DFT results

MgMnF4 [#65], uniaxial strain ε = +3% along [010] by LDA (VWN) -> net magnetic moment 0.83 μB per atom